[HSE06 at r²SCAN's lattice] diamond cubic elemental silicon (Fd-3m), defect pair of C in an interstitial position and N in an interstitial position, charge -1, Cs symmetry, local vibrational mode: the 2nd highest of 6: harmonic wavenumber for a supercell of 64 lattice sites with single-k-point sampling = 1032 1/cm